## TaMnNiRh$_5$ (Pmmm)
PBEsol results
formation energy per atom: -0.3 eV atom⁻¹